- Ba3SSn (Pnma): r2SCAN+rVV10 formation energy -1.41 eV atom⁻¹
- Ag3IO6 (C2/m): r²SCAN shear modulus 20 GPa, Young's modulus (Y) 56 GPa